Computed values

NbGeAs(001) slab (space group No. 129), slab: large; learned potential, on a structure that it relaxed and DFT didn't; MLIP adsorption energy of H (MLIP-relaxed structure, no DFT relaxation) -0.06 eV
NiZrTe(0001) slab (space group No. 164); learned potential, on a structure that it relaxed and DFT didn't; MLIP adsorption energy of H (MLIP-relaxed structure, no DFT relaxation) -0.01 eV
NiPt6Zn2 (space group C2/m), (11-3) surface, slab: large; learned potential, on a structure that it relaxed and DFT didn't; MLIP adsorption energy of H (MLIP-relaxed structure, no DFT relaxation) -0.60 eV; MLIP adsorption energy of O (MLIP-relaxed structure, no DFT relaxation) 0.74 eV; ΔΔE_ads(H − O) with both relaxation and energies from a machine-learning interatomic potential and no DFT relaxation -1.34 eV
Sc2BC2(001) slab (space group No. 139); learned potential, on a structure that it relaxed and DFT didn't; MLIP adsorption energy of H (MLIP-relaxed structure, no DFT relaxation) 0.10 eV; CO adsorption energy E_ads by machine-learned force field (MLFF-optimised geometry, not re-optimised with DFT) -1.87 eV; adsorption energy difference (H minus CO) from a machine-learning interatomic potential at its own optimized geometry without DFT reoptimization 1.97 eV
TmNi2Ge2(103) slab (space group No. 139); learned potential, on a structure that it relaxed and DFT didn't; MLIP adsorption energy of H (MLIP-relaxed structure, no DFT relaxation) -0.03 eV; MLIP adsorption energy of S (MLIP-relaxed structure, no DFT relaxation) -1.88 eV; ΔΔE_ads(H − S) with both relaxation and energies from a machine-learning interatomic potential and no DFT relaxation 1.85 eV
Co2IrGe3As3(30-2) slab (space group No. 7), slab: large; learned potential, on a structure that it relaxed and DFT didn't; MLIP adsorption energy of H (MLIP-relaxed structure, no DFT relaxation) -0.53 eV; MLIP adsorption energy of S (MLIP-relaxed structure, no DFT relaxation) -0.90 eV; ΔΔE_ads(H − S) with both relaxation and energies from a machine-learning interatomic potential and no DFT relaxation 0.37 eV
Ta6Ru7(001) slab (space group No. 2), slab: large; learned potential, on a structure that it relaxed and DFT didn't; MLIP adsorption energy of H (MLIP-relaxed structure, no DFT relaxation) -0.40 eV
PrCuGe3 (space group Cmmm), (131) surface; learned potential, on a structure that it relaxed and DFT didn't; MLIP adsorption energy of H (MLIP-relaxed structure, no DFT relaxation) 0.08 eV; MLIP adsorption energy of S (MLIP-relaxed structure, no DFT relaxation) -1.59 eV; ΔΔE_ads(H − S) with both relaxation and energies from a machine-learning interatomic potential and no DFT relaxation 1.67 eV